The point defect C_Si in hexagonal Al4SiC4 (space group P63mc) was studied in r2SCAN with HSE06 band edges, where its unpaired electron number in the q = +1 state equals 1 and its unpaired electron number in the q = 0 state equals 0.00.

Within r2SCAN with HSE06 band edges, the point defect Zn_Sb in tetragonal ZnSb2O6 (space group P42/mnm) (remark: further charges may be stable) is found to have an unpaired electron number in the q = +1 state of 4, an unpaired electron number in the q = 0 state of 3, an unpaired electron number in the q = -1 state of 2, an unpaired electron number in the q = -2 state of 1 and an unpaired electron number in the q = -3 state of 0.00.

Within r2SCAN with HSE06 band edges, the point defect V_Y in triclinic Hf3Y4O12 (space group P-1) (site 2i at 0.11 0.13 0.4) is found to have an unpaired electron number in the q = +1 state of 2, an unpaired electron number in the q = 0 state of 1, an unpaired electron number in the q = -1 state of 0.00, an unpaired electron number in the q = -2 state of 1 and an unpaired electron number in the q = -3 state of 0.00.

Within r2SCAN with HSE06 band edges, the point defect V_O in cubic GeSe2O6 (space group Pa-3) is found to have an unpaired electron number in the q = +2 state of 0.00, an unpaired electron number in the q = +1 state of 1, an unpaired electron number in the q = 0 state of 0.00, an unpaired electron number in the q = -1 state of 1 and an unpaired electron number in the q = -2 state of 0.00.

Within r2SCAN with HSE06 band edges, the point defect Sc_Ca in cubic Sc2CaO4 (space group Fd-3m) (remark: further charges may be stable) is found to have an unpaired electron number in the q = +1 state of 0.00 and an unpaired electron number in the q = 0 state of 1.

Within r2SCAN with HSE06 band edges, the point defect V_S in wurtzite-stannite CdCu2SiS4 (site 4b at 0.22 0.84 0.87) is found to have an unpaired electron number in the q = +2 state of 0.00, an unpaired electron number in the q = 0 state of 0.00, an unpaired electron number in the q = -1 state of 1 and an unpaired electron number in the q = -2 state of 0.00.

The point defect Ga_Ti in rhombohedral TiAl2MgO6 (space group R3) was studied in r2SCAN with HSE06 band edges (remark: further charges may be stable), where its unpaired electron number in the q = 0 state equals 1 and its unpaired electron number in the q = -1 state equals 0.00.

The point defect Cl_O in B-Nb2O5 (site 8f at 0.11 0.45 0.97) was studied in r2SCAN with HSE06 band edges (remark: further charges may be stable), where its unpaired electron number in the q = +1 state equals 0.00 and its unpaired electron number in the q = 0 state equals 1.